RPBE on r²SCAN geometries predicts that one impact of a neutral 5 eV F atom on Si(100)-(2×1), with one Cl on each dimer atom (incident along the normal, on a line that passes 1.91 Å from Si 1.2 Å below the top and 0.14 Å from Si 2.5 Å below the top, slab at 0 K) (remark: not checked against measurements; one trajectory, not a mean) has a lasting energy change (of the relaxed slab holding the F and whatever left it, at rest, over the untouched slab and the free projectile) of -1.87 eV.